Relaxed structures from a DFT study of an ordered monolayer of the phosphonic acid C10H6F17O3P (R-PO(OH)2 → RPO3H* + ½ H2, R = 1H,1H,2H,2H-perfluorodecyl) on bare Co(0001)

They can include metastable forms, forms that only their symmetry keeps from distorting, and reference structures, such as a clean host or a free molecule. Many lattices were held, and may come from another functional. Learned potentials proposed many of the starting structures, and made any amorphous part.

A slab (20 C, 40 Co, 34 F, 10 H, 6 O and 2 P atoms, net moment 66.4 μB), relaxed in rev-vdW-DF2 with the first 20 atoms held:
112
Lattice="1.2316 10.6666 0 -4.9267 0 0 0 0 42" pbc="T T F"
Co -2.463 1.422 1
Co 0 1.422 1
Co -3.695 3.555 1
Co -1.232 3.555 1
Co -2.463 5.689 1
Co 0 5.689 1
Co -3.695 7.822 1
Co -1.232 7.822 1
Co -2.463 9.955 1
Co 0 9.955 1
Co -3.695 0.711 3.001
Co -1.232 0.711 3.001
Co -2.463 2.844 3.001
Co 0 2.844 3.001
Co -3.695 4.978 3.001
Co -1.232 4.978 3.001
Co -2.463 7.111 3.001
Co 0 7.111 3.001
Co -3.695 9.244 3.001
Co -1.232 9.244 3.001
Co -2.456 1.441 5.046
Co 0.004 1.426 5.008
Co -2.451 5.683 5.045
Co 0.001 5.675 5.047
Co -3.691 7.829 5.01
Co -1.227 7.836 5.027
Co -2.447 9.952 5.037
Co -0.013 9.954 5.044
Co -3.675 3.568 5.053
Co -1.248 3.567 5.065
Co -3.687 0.711 6.94
Co -1.203 0.717 6.948
Co 0.001 2.852 6.913
Co -2.468 7.128 6.921
Co 0.002 7.126 6.924
Co -3.684 5.014 6.999
Co -1.218 4.994 7.048
Co -3.685 9.241 6.958
Co -1.24 9.214 7.049
Co -2.476 2.815 7.063
O 1.009 10.588 8.588
O -1.05 9.129 9.069
O -2.673 2.788 9.222
O -1.188 4.901 9.223
O -3.642 5.172 9.196
H 0.288 4.958 9.388
P -2.464 4.221 9.728
P 0.005 10.057 9.664
H -2.189 1.41 9.892
O -1.859 0.615 10.437
H -3.389 8.425 10.419
C 0.987 9.237 10.923
H -3.194 9.978 11.261
C -2.576 4.31 11.54
H -3.596 4.66 11.777
H -0.491 7.877 11.785
H -1.894 5.113 11.865
H -2.975 2.203 11.973
H -1.264 2.643 12.122
C 0.147 8.72 12.095
C -2.291 3.004 12.29
H -0.509 9.508 12.498
F -2.973 7.314 12.751
C -3.87 8.268 13.22
F -3.121 9.331 13.673
C -2.482 3.226 13.78
F -0.321 6.514 13.948
F -3.771 3.672 14.016
F -3.075 0.962 14.186
F -1.625 4.206 14.22
F -0.946 1.542 14.41
C 0.281 7.651 14.422
C -2.235 1.948 14.642
F -0.686 8.551 14.782
F -2.784 6.482 15.316
C -3.809 7.298 15.699
C -2.466 2.127 16.184
F -3.304 8.461 16.197
F -0.178 5.411 16.35
F -3.766 2.503 16.361
F -1.649 3.123 16.631
F -1.836 10.544 16.721
F -0.919 0.424 16.823
C 0.314 6.582 16.842
C -2.189 0.861 17.068
F -0.72 7.399 17.2
F -2.76 5.408 17.762
C -3.768 6.253 18.129
C -2.324 1.135 18.612
F -3.236 7.41 18.614
F -3.478 1.824 18.848
F -0.176 4.398 18.807
F -1.268 1.901 19.006
F -0.18 9.625 19.032
C 0.347 5.564 19.284
F -2.353 9.922 19.36
C -1.124 10.499 19.489
F -0.669 6.397 19.657
F -2.735 4.37 20.223
C -3.742 5.227 20.565
C -2.083 0.101 21.008
F -3.207 6.375 21.069
F -0.774 0.446 21.169
F -0.158 3.377 21.334
F -2.868 1.137 21.427
F -0.403 8.477 21.557
C 0.388 4.546 21.729
F -2.431 9.216 21.971
C -1.123 9.55 21.952
F -0.588 5.356 22.193
F -3.672 4.297 22.738
F -0.747 9.889 23.206

A slab (20 C, 40 Co, 34 F, 10 H, 6 O and 2 P atoms, net moment 66.5 μB), relaxed in rev-vdW-DF2 with the first 20 atoms held:
112
Lattice="1.2316 10.6666 0 -4.9267 0 0 0 0 42" pbc="T T F"
Co -2.463 1.422 1
Co 0 1.422 1
Co -3.695 3.555 1
Co -1.232 3.555 1
Co -2.463 5.689 1
Co 0 5.689 1
Co -3.695 7.822 1
Co -1.232 7.822 1
Co -2.463 9.955 1
Co 0 9.955 1
Co -3.695 0.711 3.001
Co -1.232 0.711 3.001
Co -2.463 2.844 3.001
Co 0 2.844 3.001
Co -3.695 4.978 3.001
Co -1.232 4.978 3.001
Co -2.463 7.111 3.001
Co 0 7.111 3.001
Co -3.695 9.244 3.001
Co -1.232 9.244 3.001
Co 0.004 1.42 5.038
Co -2.464 5.67 5.048
Co -3.699 7.815 5.003
Co -1.217 7.814 5.01
Co -2.454 9.969 5.006
Co 0.004 9.977 5.016
Co -2.451 1.442 5.079
Co -3.679 3.558 5.054
Co -1.243 3.57 5.067
Co -0.006 5.689 5.073
Co -0.008 2.837 6.929
Co -2.453 7.13 6.902
Co -3.674 9.235 6.894
Co -1.231 9.237 6.903
Co -3.691 0.674 6.972
Co -1.208 0.671 7.015
Co -3.721 4.97 7.003
Co -1.25 5.01 7.049
Co 0.027 7.18 6.995
Co -2.463 2.838 7.082
O 0.236 7.452 9.019
O -3.663 0.376 9.11
O -2.514 2.695 9.132
O -1.196 0.478 9.17
O -3.82 5.021 9.214
O -1.332 5.391 9.151
H -4.671 0.544 9.328
H -2.824 5.226 9.383
P -2.431 1.267 9.634
P -0.036 6.074 9.608
C -2.553 1.202 11.436
C 0.009 6.17 11.409
H -4.356 2.472 11.464
H -1.587 7.687 11.479
H -2.959 0.207 11.687
H -3.866 6.102 11.736
H -0.501 5.27 11.788
H 0.038 8.311 11.841
H -1.539 1.243 11.86
C -3.421 2.322 12.03
H -2.873 3.276 12.004
C -0.632 7.448 11.975
F -4.75 0.983 13.476
C -3.786 1.978 13.468
C -0.908 7.226 13.453
F -1.908 6.276 13.577
F -2.496 8.962 13.632
F -0.566 3.598 13.662
F -2.688 1.476 14.124
F 0.214 6.719 14.067
F -0.372 9.439 14.085
F -3.412 4.195 14.172
C -1.352 8.495 14.237
C -4.331 3.191 14.283
C 0.305 2.941 15.805
C -1.624 8.275 15.769
F -0.677 2.003 15.896
F -2.632 7.366 15.884
F -1.249 4.733 16.028
F -3.125 10.108 16.002
F -0.49 7.761 16.328
F -3.482 2.454 16.376
F -0.986 10.447 16.505
C -0.132 4.215 16.618
F -4.052 5.131 16.553
C -2.016 9.56 16.581
C -0.444 3.937 18.135
C -2.326 9.282 18.101
F -1.473 3.048 18.209
F -3.364 8.403 18.174
F -0.128 0.447 18.385
F -1.948 5.767 18.397
F -4.261 3.386 18.709
F -1.221 8.718 18.67
F -2.913 0.783 18.876
F 0.187 6.11 18.912
C -2.706 10.554 18.939
C -0.837 5.212 18.966
C -1.149 4.932 20.477
F 0.897 9.374 20.545
C -3.006 10.268 20.451
F -2.185 4.053 20.568
F -0.823 1.442 20.796
F -2.626 6.806 20.796
F -1.894 9.739 21.04
F -0.047 4.39 21.072
C -4.644 0.852 21.299
F -3.642 1.754 21.345
C -1.541 6.193 21.317
F -0.522 7.075 21.377
F 0.015 0.436 22.557
F -1.836 5.786 22.572

A slab (20 C, 40 Co, 34 F, 10 H, 6 O and 2 P atoms, net moment 66.4 μB), relaxed in rev-vdW-DF2 with the first 20 atoms held:
112
Lattice="1.2316 10.6666 0 -4.9267 0 0 0 0 42" pbc="T T F"
Co -2.463 1.422 1
Co 0 1.422 1
Co -3.695 3.555 1
Co -1.232 3.555 1
Co -2.463 5.689 1
Co 0 5.689 1
Co -3.695 7.822 1
Co -1.232 7.822 1
Co -2.463 9.955 1
Co 0 9.955 1
Co -3.695 0.711 3.001
Co -1.232 0.711 3.001
Co -2.463 2.844 3.001
Co 0 2.844 3.001
Co -3.695 4.978 3.001
Co -1.232 4.978 3.001
Co -2.463 7.111 3.001
Co 0 7.111 3.001
Co -3.695 9.244 3.001
Co -1.232 9.244 3.001
Co 0.011 1.419 5.037
Co -3.682 3.567 5.045
Co -1.231 3.568 5.03
Co 0.011 5.678 5.038
Co -3.678 7.824 5.021
Co -1.227 7.828 5.019
Co -2.457 9.971 5.032
Co 0.008 9.971 5.023
Co -2.472 1.425 5.06
Co -2.473 5.689 5.06
Co 0.015 2.849 6.93
Co 0.032 7.142 6.925
Co -3.697 9.236 6.934
Co -1.217 9.251 6.94
Co -3.717 0.659 7.041
Co -1.226 0.717 6.991
Co -2.435 2.838 6.984
Co -3.714 4.959 7.034
Co -1.228 5.006 6.976
Co -2.432 7.138 6.987
O -1.625 2.056 8.709
O -1.567 6.3 8.733
O -3.509 0.34 9.055
O -3.698 4.913 9.155
H 0.738 7.658 9.441
P -2.681 1.459 9.692
H -3.682 3.482 9.718
P -2.671 5.9 9.731
O -3.601 2.609 10.253
C -3.494 7.423 10.269
H -2.744 8.232 10.252
H -0.995 0.167 10.664
O -1.913 5.239 10.972
C -1.792 0.784 11.118
H -2.414 4.573 11.495
H -0.267 7.984 11.5
H -0.703 2.649 11.57
C 0.657 7.392 11.599
H -2.466 0.096 11.652
H 0.342 6.379 11.895
C -1.129 1.78 12.093
F -3.021 9.274 12.331
H -0.282 1.267 12.576
C -3.461 8.011 12.721
F -2.926 3.252 12.784
F -2.333 7.263 12.984
C -2.029 2.264 13.218
F -2.8 1.237 13.701
F -0.337 9.076 13.794
F -0.609 4.016 13.91
C 0.675 8.185 14.051
C -1.239 2.902 14.409
F 0.133 6.972 14.373
F -0.296 2 14.814
F -2.709 9.793 14.876
F -3.055 4.191 15.264
C -3.426 8.705 15.278
C -2.084 3.316 15.667
F -2.574 7.708 15.657
F -2.666 2.189 16.166
F -0.084 10.235 16.158
F -0.735 5.162 16.337
C 0.645 9.14 16.518
C -1.264 4.002 16.822
F -0.195 8.116 16.841
F -0.256 3.158 17.187
F -2.474 10.403 17.431
F -3.105 5.205 17.738
C -3.435 9.503 17.792
C -2.109 4.345 18.106
F -2.843 8.36 18.242
F -1.092 0.655 18.545
F -2.654 3.192 18.589
F -0.751 6.182 18.802
C 0.663 10.134 18.968
C -1.29 5.018 19.268
F -0.351 9.277 19.285
F -0.288 4.168 19.641
F -3.655 0.615 19.96
F -3.132 6.216 20.209
C -3.438 10.419 20.268
C -2.127 5.356 20.549
F -2.915 9.251 20.739
F -1.061 1.595 21.096
F -2.663 4.209 21.053
F -0.768 7.197 21.314
C -0.543 0.399 21.448
C -1.329 6.036 21.714
F -0.308 10.253 21.861
F -0.364 5.218 22.186
F -4.612 0.586 22.478
F -2.2 6.302 22.714

A slab (20 C, 40 Co, 34 F, 10 H, 6 O and 2 P atoms, net moment 66.5 μB), relaxed in rev-vdW-DF2 with the first 20 atoms held:
112
Lattice="1.2316 10.6666 0 -4.9267 0 0 0 0 42" pbc="T T F"
Co -2.463 1.422 1
Co 0 1.422 1
Co -3.695 3.555 1
Co -1.232 3.555 1
Co -2.463 5.689 1
Co 0 5.689 1
Co -3.695 7.822 1
Co -1.232 7.822 1
Co -2.463 9.955 1
Co 0 9.955 1
Co -3.695 0.711 3.001
Co -1.232 0.711 3.001
Co -2.463 2.844 3.001
Co 0 2.844 3.001
Co -3.695 4.978 3.001
Co -1.232 4.978 3.001
Co -2.463 7.111 3.001
Co 0 7.111 3.001
Co -3.695 9.244 3.001
Co -1.232 9.244 3.001
Co -2.447 1.416 5.024
Co 0 1.409 5.017
Co -3.692 3.575 5.005
Co -1.229 3.566 4.995
Co 0.012 5.711 5.045
Co -2.447 9.961 5.048
Co -2.477 5.708 5.051
Co -3.684 7.822 5.053
Co -1.231 7.836 5.086
Co -0.015 9.956 5.062
Co -3.684 0.772 6.947
Co -2.451 2.861 6.9
Co -0.015 2.86 6.893
Co -1.238 4.968 6.912
Co -3.692 9.259 6.928
Co -1.205 0.738 7.007
Co -3.717 4.914 7.009
Co -2.452 7.083 7.048
Co 0.022 7.126 7.009
Co -1.258 9.263 7.072
O -3.906 4.675 9.045
O -1.154 0.82 9.137
O -3.606 1.19 9.101
O -1.496 9.431 9.12
O -2.378 6.761 9.169
O 0.102 7.095 9.19
H -4.594 0.974 9.307
H -0.896 6.891 9.371
P -2.461 0.173 9.611
P -3.666 6.063 9.619
H -1.897 2.35 11.3
C -2.592 0.258 11.411
C -3.759 5.994 11.421
H 0.703 8.126 11.499
H -3.674 0.225 11.628
H 0.195 5.53 11.667
H -2.981 5.307 11.791
H -0.937 10.009 11.847
C -1.933 1.515 12.019
C -3.63 7.385 12.058
H -2.582 7.721 12.05
H -0.899 1.295 12.317
F -3.773 2.79 12.793
C -2.719 1.997 13.231
F -0.579 7.141 13.487
C 0.789 7.365 13.489
F 0.7 9.736 13.474
F -1.396 3.921 13.626
F -3.275 0.929 13.898
F -3.555 6.344 14.198
C -1.884 2.809 14.272
C -3.835 8.678 14.266
F -2.481 8.735 14.378
F -0.837 2.015 14.65
F -3.72 3.997 15.194
F -0.612 9.729 15.541
C -2.645 3.25 15.571
C 0.421 8.859 15.693
F -1.304 5.181 16.012
F -0.052 7.655 16.119
F -3.08 2.122 16.196
F -2.961 10.547 16.266
C -1.8 4.065 16.618
C -3.59 9.467 16.806
F -0.769 3.27 17.029
F -2.68 8.529 17.189
F -3.596 5.37 17.48
F -1.407 0.407 17.682
C -2.617 4.508 17.889
C 0.543 9.979 18.065
F -3.186 3.401 18.445
F -1.23 6.358 18.462
F -0.305 8.991 18.472
F -3.777 0.607 18.854
C -1.775 5.23 19.002
C -3.503 10.404 19.291
F -0.775 4.397 19.414
F -2.906 9.292 19.804
F -3.58 6.51 19.896
F -1.111 1.622 19.983
C -2.595 5.642 20.272
C -0.605 0.441 20.441
F -3.159 4.531 20.827
F -0.399 10.291 20.824
F -1.138 7.442 20.958
F -3.693 1.619 21.444
C -1.772 6.339 21.409
C -4.711 0.779 21.73
F -0.862 5.491 21.935
F -2.989 10.33 22.311
F -2.635 6.707 22.383
F -0.615 1.391 22.605

A slab (20 C, 40 Co, 34 F, 10 H, 6 O and 2 P atoms, net moment 66.4 μB), relaxed in rev-vdW-DF2 with the first 20 atoms held:
112
Lattice="1.2316 10.6666 0 -4.9267 0 0 0 0 42" pbc="T T F"
Co -2.463 1.422 1
Co 0 1.422 1
Co -3.695 3.555 1
Co -1.232 3.555 1
Co -2.463 5.689 1
Co 0 5.689 1
Co -3.695 7.822 1
Co -1.232 7.822 1
Co -2.463 9.955 1
Co 0 9.955 1
Co -3.695 0.711 3.001
Co -1.232 0.711 3.001
Co -2.463 2.844 3.001
Co 0 2.844 3.001
Co -3.695 4.978 3.001
Co -1.232 4.978 3.001
Co -2.463 7.111 3.001
Co 0 7.111 3.001
Co -3.695 9.244 3.001
Co -1.232 9.244 3.001
Co -2.456 1.442 5.046
Co 0.004 1.426 5.008
Co -2.452 5.683 5.046
Co 0 5.676 5.047
Co -3.692 7.829 5.01
Co -1.228 7.835 5.027
Co -2.448 9.952 5.035
Co -0.013 9.954 5.044
Co -3.675 3.568 5.054
Co -1.247 3.568 5.066
Co -3.685 0.713 6.937
Co -1.201 0.718 6.947
Co 0.001 2.853 6.913
Co -2.469 7.129 6.922
Co 0.001 7.128 6.924
Co -3.687 5.014 6.999
Co -1.22 4.997 7.047
Co -3.687 9.242 6.957
Co -1.242 9.216 7.042
Co -2.473 2.816 7.062
O 1.008 10.58 8.583
O -1.071 9.139 9.055
O -2.664 2.785 9.21
O -1.2 4.912 9.23
O -3.655 5.16 9.185
H 0.272 4.953 9.383
P -2.473 4.218 9.723
P -0.004 10.051 9.652
H -2.178 1.409 9.887
O -1.851 0.613 10.432
H -3.42 8.393 10.38
C 0.964 9.201 10.899
H -3.211 9.926 11.257
C -2.602 4.291 11.533
H -0.521 7.826 11.722
H -3.611 4.673 11.767
H -3.08 2.192 11.927
H -1.894 5.062 11.878
H -1.354 2.568 12.086
C 0.11 8.667 12.051
C -2.368 2.961 12.26
H -0.553 9.448 12.458
F -2.998 7.274 12.704
C -3.915 8.206 13.178
F -3.188 9.273 13.656
C -2.555 3.162 13.752
F -0.337 6.41 13.858
F -3.839 3.615 13.998
F -3.188 0.907 14.137
F -1.687 4.126 14.204
F -1.044 1.435 14.332
C 0.232 7.554 14.357
C -2.319 1.866 14.591
F -0.76 8.427 14.714
F -2.829 6.399 15.257
C -3.864 7.204 15.637
C -2.514 2.032 16.139
F -3.375 8.37 16.144
F -3.802 2.43 16.348
F -0.248 5.319 16.272
F -1.668 3.009 16.574
F -1.854 10.424 16.622
F -0.95 0.349 16.766
C 0.258 6.479 16.773
C -2.233 0.751 17.002
F -0.766 7.303 17.145
F -2.817 5.282 17.67
C -3.817 6.131 18.049
C -2.404 0.986 18.548
F -3.276 7.281 18.539
F -0.208 4.266 18.725
F -3.624 1.55 18.78
F -1.432 1.846 18.966
F -0.052 9.568 18.965
C 0.303 5.436 19.203
F -2.244 9.65 19.274
C -1.079 10.345 19.414
F -0.72 6.261 19.575
F -2.776 4.249 20.142
C -3.783 5.107 20.483
C -0.843 10.638 20.938
F -3.249 6.258 20.982
F -0.779 0.355 21.114
F -2.897 0.985 21.34
F -0.186 3.254 21.262
F -0.361 8.356 21.488
C 0.351 4.429 21.651
F -2.398 9.07 21.909
C -1.095 9.42 21.886
F -0.63 5.237 22.108
F -3.706 4.193 22.661
F -0.719 9.766 23.137

A slab (20 C, 40 Co, 34 F, 10 H, 6 O and 2 P atoms, net moment 66.5 μB), relaxed in rev-vdW-DF2 with the first 20 atoms held:
112
Lattice="1.2316 10.6666 0 -4.9267 0 0 0 0 42" pbc="T T F"
Co -2.463 1.422 1
Co 0 1.422 1
Co -3.695 3.555 1
Co -1.232 3.555 1
Co -2.463 5.689 1
Co 0 5.689 1
Co -3.695 7.822 1
Co -1.232 7.822 1
Co -2.463 9.955 1
Co 0 9.955 1
Co -3.695 0.711 3.001
Co -1.232 0.711 3.001
Co -2.463 2.844 3.001
Co 0 2.844 3.001
Co -3.695 4.978 3.001
Co -1.232 4.978 3.001
Co -2.463 7.111 3.001
Co 0 7.111 3.001
Co -3.695 9.244 3.001
Co -1.232 9.244 3.001
Co -0.01 1.425 5.043
Co -2.456 5.683 5.029
Co -0.005 5.676 5.028
Co -3.69 7.843 5.013
Co -1.222 7.828 4.995
Co -2.46 9.962 5.021
Co -2.441 1.437 5.071
Co -3.687 3.556 5.052
Co -1.253 3.563 5.068
Co 0.03 9.981 5.064
Co -3.706 0.696 6.93
Co -0.025 2.84 6.939
Co -2.442 7.118 6.902
Co 0.001 7.132 6.905
Co -1.204 9.234 6.903
Co -3.7 5.034 6.961
Co -1.221 4.994 7.02
Co -3.645 9.209 7.026
Co -1.244 0.701 7.102
Co -2.522 2.837 7.069
O -3.452 9.112 9.048
O -1.377 0.466 9.108
O -2.843 2.946 9.097
O -1.205 4.954 9.096
O -3.652 5.395 9.194
H 0.286 5.152 9.351
H -1.878 9.03 9.532
P -2.513 4.334 9.619
P 0.271 9.806 9.73
O -0.931 8.754 9.776
H -4.542 0.083 11.43
C -2.481 4.385 11.42
C 0.771 10.04 11.446
H -0.777 2.992 11.518
H -2.989 8.183 11.522
H -2.021 5.352 11.687
H -3.517 4.412 11.796
H -2.331 2.299 12.021
H -0.056 10.514 11.997
C -1.718 3.213 12.051
C -3.753 8.714 12.113
H 0.299 8.053 12.216
F -2.034 9.756 13.377
C -1.377 3.561 13.493
F -0.382 4.524 13.506
C -3.185 8.989 13.491
F -4.673 1.874 13.731
F -1.745 7.118 13.677
F -2.474 4.107 14.117
F -1.86 1.379 14.235
F -3.875 6.846 14.236
F 0.84 9.721 14.226
C -0.893 2.342 14.334
C -2.817 7.708 14.306
C -2.46 7.961 15.814
F -1.429 8.854 15.848
C -0.608 2.617 15.852
F 0.38 3.551 15.929
F -3.97 0.845 16.141
F -0.944 6.141 16.083
F -1.748 3.124 16.406
F -3.553 8.513 16.418
F -1.177 0.435 16.627
F -3.081 5.793 16.576
C -2.058 6.691 16.645
C -0.18 1.361 16.695
C 0.102 1.671 18.214
C -1.763 6.996 18.164
F -0.754 7.91 18.228
F -3.805 2.571 18.284
F -0.216 5.207 18.476
F -2.09 10.512 18.525
F -2.886 7.529 18.727
F -1.019 2.223 18.761
F -2.35 4.82 18.958
C -1.349 5.744 19.017
F 0.699 10.182 19.035
C -4.435 0.415 19.074
C -1.066 6.058 20.528
C -4.132 0.731 20.58
F -0.056 6.97 20.613
F -3.097 1.614 20.654
F 0.451 4.223 20.887
F -1.416 9.541 20.953
F -2.189 6.579 21.103
F -0.31 1.286 21.157
C -0.647 4.825 21.394
F -1.649 3.925 21.471
F -3.523 9.273 21.522
C -2.509 10.158 21.451
F -0.362 5.264 22.641
F -2.225 10.594 22.7

A slab (10 C, 24 Co, 17 F, 5 H, 3 O and 1 P atoms, net moment 39.8 μB), relaxed in rev-vdW-DF2 with the first 12 atoms held:
60
Lattice="-1.2317 6.3999 0 -4.9267 0 0 0 0 42" pbc="T T F"
Co -4.927 1.422 1
Co -2.463 1.422 1
Co -3.695 3.555 1
Co -1.232 3.555 1
Co -4.927 5.689 1
Co -2.463 5.689 1
Co -3.695 0.711 3.001
Co -1.232 0.711 3.001
Co -4.927 2.844 3.001
Co -2.463 2.844 3.001
Co -3.695 4.978 3.001
Co -1.232 4.978 3.001
Co -4.92 1.403 5.044
Co -2.472 1.411 5.048
Co -3.694 3.572 5.027
Co -1.231 3.552 5.007
Co -4.908 5.693 5.064
Co -2.475 5.695 5.052
Co -2.458 2.848 6.925
Co -4.93 2.857 6.922
Co -1.223 4.964 6.924
Co -3.711 0.721 7.042
Co -1.234 0.741 6.991
Co -3.675 4.94 7.043
O -3.489 4.883 9.063
O -3.741 0.605 9.187
O -1.289 0.888 9.205
H -0.294 0.664 9.381
P -3.696 6.28 9.635
H -4.78 4.32 11.272
C -3.58 6.172 11.433
H -2.505 6.038 11.641
H -2.628 0.743 11.868
C -4.4 5.011 12.043
F -2.53 3.555 12.277
H -5.258 5.397 12.613
F -4.824 2.224 12.941
C -3.527 4.208 12.988
C -4.301 3.142 13.824
F -2.893 5.059 13.87
F -2.472 1.691 14.269
F -5.329 3.791 14.448
F -4.787 0.388 14.926
C -3.472 2.372 14.912
C -4.288 1.339 15.772
F -2.928 3.286 15.76
F -3.668 6.336 16.293
F -0.392 2 16.372
C -3.455 0.616 16.897
F -1.111 5.048 16.954
F -2.942 1.566 17.73
C -5.501 5.997 17.774
F -3.664 4.55 18.268
F -0.347 0.276 18.403
C -4.659 5.263 18.873
F -1.067 3.263 19.02
F -4.111 6.187 19.711
C -5.452 4.249 19.766
F -1.502 4.868 20.461
F -4.579 3.697 20.641

A slab (10 C, 24 Co, 17 F, 5 H, 3 O and 1 P atoms, net moment 39.9 μB), relaxed in rev-vdW-DF2 with the first 12 atoms held:
60
Lattice="-1.2317 6.3999 0 -4.9267 0 0 0 0 42" pbc="T T F"
Co -4.927 1.422 1
Co -2.463 1.422 1
Co -3.695 3.555 1
Co -1.232 3.555 1
Co -4.927 5.689 1
Co -2.463 5.689 1
Co -3.695 0.711 3.001
Co -1.232 0.711 3.001
Co -4.927 2.844 3.001
Co -2.463 2.844 3.001
Co -3.695 4.978 3.001
Co -1.232 4.978 3.001
Co -4.927 1.419 5.015
Co -2.459 1.437 5.043
Co -3.677 3.545 5.041
Co -4.933 5.678 5.028
Co -2.452 5.683 5.041
Co -1.253 3.564 5.068
Co -3.688 0.712 6.936
Co -1.226 0.713 6.95
Co -4.931 2.821 6.916
Co -3.685 4.987 6.936
Co -1.199 4.998 7.046
Co -2.48 2.826 7.099
O -5.791 4.91 8.995
O -2.584 2.965 9.133
H -4.259 2.88 9.772
P -1.422 3.732 9.807
O -5.166 2.73 10.177
H -3.081 4.787 11.054
H -5.792 6.172 11.29
C -2.104 4.366 11.352
H -2.299 3.518 12.029
C -1.255 5.453 12.028
F -1.884 0.507 12.319
H -5.333 5.015 12.576
F -4.479 1.772 13.03
C -2.125 6.221 13.008
C -5.039 0.852 13.88
F -2.767 5.341 13.856
F -1.944 2.304 14.327
F -4.04 0.164 14.513
C -0.945 1.618 14.968
F -4.554 3.602 14.991
F -1.492 0.698 15.809
C -5.056 2.649 15.832
F -1.98 4.056 16.348
F -4.029 1.983 16.433
C -0.966 3.371 16.953
F -4.539 5.338 17.018
F -1.484 2.422 17.784
C -5.078 4.388 17.834
F -1.994 5.829 18.331
F -4.077 3.706 18.465
C -0.994 5.121 18.934
F -3.361 0.727 19.072
F -1.536 4.196 19.776
C -5.127 6.139 19.821
F -4.144 5.525 20.512
F -4.764 0.289 20.701

A slab (10 C, 24 Co, 17 F, 5 H, 3 O and 1 P atoms, net moment 39.8 μB), relaxed in rev-vdW-DF2 with the first 12 atoms held:
60
Lattice="-1.2317 6.3999 0 -4.9267 0 0 0 0 42" pbc="T T F"
Co -4.927 1.422 1
Co -2.463 1.422 1
Co -3.695 3.555 1
Co -1.232 3.555 1
Co -4.927 5.689 1
Co -2.463 5.689 1
Co -3.695 0.711 3.001
Co -1.232 0.711 3.001
Co -4.927 2.844 3.001
Co -2.463 2.844 3.001
Co -3.695 4.978 3.001
Co -1.232 4.978 3.001
Co -4.928 1.429 5.024
Co -2.458 1.435 5.03
Co -3.69 3.535 5.05
Co -4.933 5.679 5.019
Co -2.45 5.679 5.026
Co -1.236 3.559 5.083
Co -3.678 0.708 6.918
Co -1.239 0.705 6.928
Co -3.687 4.989 6.915
Co -4.929 2.807 6.992
Co -2.475 2.837 7.045
Co -1.209 5.022 7.025
O -1.012 5.094 9.03
O -2.503 2.966 9.146
O -4.981 2.7 9.267
H -3.981 2.935 9.398
P -1.246 3.711 9.624
H -5.011 5.688 11.184
C -1.351 3.896 11.415
H -2.419 4.1 11.6
H -1.135 2.93 11.892
C -5.403 5.037 11.983
F -1.066 0.154 12.181
H -4.556 4.636 12.558
F -3.698 1.466 12.806
C -1.317 5.893 12.906
C -4.211 0.564 13.71
F -1.969 5.086 13.815
F -1.101 2.027 14.171
F -4.409 6.317 14.326
C -5.018 1.349 14.804
F -3.696 3.325 14.777
C -4.185 2.386 15.64
F -0.624 0.448 15.671
F -3.149 1.726 16.232
F -1.099 3.797 16.175
C -5 3.12 16.769
F -3.637 5.08 16.787
F -0.574 2.18 17.618
C -4.171 4.146 17.624
F -5.986 5.622 18.115
F -3.166 3.47 18.254
C -4.999 4.899 18.721
F -2.383 0.467 18.851
F -5.559 3.988 19.567
C -4.189 5.906 19.605
F -3.235 5.275 20.321
F -3.824 0.094 20.461

A slab (10 C, 28 Co, 17 F, 5 H, 3 O and 1 P atoms, net moment 46.1 μB), relaxed in rev-vdW-DF2 with the first 14 atoms held:
64
Lattice="-6.1583 2.1333 0 -4.9267 -4.2666 0 0 0 42" pbc="T T F"
Co -7.39 -2.844 1
Co -4.927 -2.844 1
Co -8.622 -0.711 1
Co -6.158 -0.711 1
Co -3.695 -0.711 1
Co -1.232 -0.711 1
Co -4.927 1.422 1
Co -6.158 -3.555 3.001
Co -9.853 -1.422 3.001
Co -7.39 -1.422 3.001
Co -4.927 -1.422 3.001
Co -2.463 -1.422 3.001
Co -6.158 0.711 3.001
Co -3.695 0.711 3.001
Co -7.384 -2.844 5.023
Co -4.944 -2.85 5.025
Co -8.63 -0.693 5.034
Co -6.159 -0.685 5.03
Co -3.679 -0.719 5.032
Co -4.946 1.417 5.032
Co -1.237 -0.72 5.108
Co -9.846 -1.434 6.932
Co -7.404 -1.418 6.922
Co -4.933 -1.42 6.92
Co -3.689 0.727 6.924
Co -6.149 -3.518 7.004
Co -2.516 -1.435 7.073
Co -6.123 0.687 7.071
O -2.583 -1.409 9.133
O -6.121 0.685 9.112
O -6.081 -3.516 9.238
H -6.914 -3.02 9.413
P -1.259 -0.85 9.629
F -8.331 -3.06 10.87
C -1.186 -0.888 11.443
H -7.106 0.2 11.699
H -6.472 1.85 11.726
H -3.306 -1.06 11.961
C -7.724 -3.277 12.103
F -6.619 -2.446 12.137
C -2.422 -0.469 12.252
F -9.324 -1.589 12.632
C -8.768 -2.74 13.14
F -4.826 0.577 13.248
H -2.23 -0.665 13.32
F -7.164 -1.603 14.522
C -8.279 -2.386 14.585
F -3.227 -2.441 14.967
F -10.591 -2.159 15.211
F -3.036 0.72 15.24
C -9.362 -1.601 15.418
C -9.088 -1.572 16.963
F -4.977 -2.481 17.158
F -7.753 -1.382 17.175
F -3.071 -1.378 17.46
F -4.526 1.491 17.491
C -3.72 -2.558 17.69
C -3.857 -2.761 19.235
F -5.401 -0.935 19.434
F -4.786 -3.73 19.469
F -8.812 -1.029 19.743
C -4.301 -1.476 20.011
F -3.315 -0.553 20.028
F -4.597 -1.815 21.282
